Computed values

- orthorhombic ZnGa2GeN4 [Pmn21, orthorhombic]: DFT (r2SCAN) bulk modulus B_0 192 GPa
- rhombohedral Na6Ag7 [R-3m, rhombohedral]: DFT (r2SCAN) enthalpy of formation 0.0 eV per atom
- trigonal CsRb2Sb2Cl9 [P-3m1, trigonal]: r2SCAN+rVV10 enthalpy of formation -1.7 eV per atom
- rhombohedral Ni2PdSi4 [R-3m, rhombohedral], (10-10) slab, treated as non-magnetic: DFT (r2SCAN) γ_surf 1.6 J m-2
- triclinic La8Sc7RhO24 [P-1, triclinic]: hybrid DFT (HSE06) atomic volume 13 Å³ per atom
- tetragonal Sc4TiCo5 [P4/mmm, tetragonal]: DFT (r2SCAN) density 5.78 g cm⁻³, E_compound − E_competing phases 6 meV per atom, cohesive energy per atom 4.76 eV per atom, total density of states (TDOS) at E_F 0.35 per eV per atom
- AgCuCdSiTeSe3 [P1], neutral Cu vacancy, Cu-rich: r2SCAN+rVV10 energy of formation 0.1 eV
- rhombohedral CaZr4S8 [R-3m, rhombohedral]: r2SCAN+rVV10 density 3.65 g cm⁻³, E_compound − E_competing phases 6 meV per atom, cohesive energy per atom 5.82 eV per atom, total density of states (TDOS) at E_F 0.35 per eV per atom
- monoclinic Sn3WO6 [C2/c, monoclinic], (001) slab: DFT (r2SCAN) ionization energy 6.2 eV
- CdIn2SiAs4 [I-42m], (102) surface: DFT (r2SCAN) (remark: on (102), next to As and In) activation barrier E_a for H2(ads) dissociation calculated with the r2SCAN functional 0.67 eV, energy barrier for dissociating gaseous H2 on the surface (r²SCAN) 0.62 eV, r²SCAN co-adsorption energy of adjacent H2 fragments -0.07 eV, transition-state (TS) energy for H2 splitting at the r2SCAN level 0.62 eV
- monoclinic Ba4Ir3O10 [P21/c, monoclinic]: DFT (r2SCAN) elongation ratio of the Wulff shape 1.06, Wulff shape flatness 1.19, proportion of the equilibrium particle surface occupied by the dominant facet type 24 %, Wulff-averaged surface energy 0.808 J m-2, formation energy ΔE_f for a 5 nm crystallite -1.872 eV per atom, Wulff crystal sphericity 0.92
- cubic TaMn3 [Fm-3m, cubic]: DFT (r2SCAN) atomic volume 15 Å³ per atom